Calculated properties

alpha-NaS (P-62m), +1% biaxial strain in the (0001) plane by HSE06@PBE -> calculated direct gap Eg,dir 2.825 eV
ordered KSnAs0.5Sb0.5 (No. 156), uniaxial strain ∥ [1-100]: -1% by GLLB-SC -> calculated direct gap Eg,dir 0.672 eV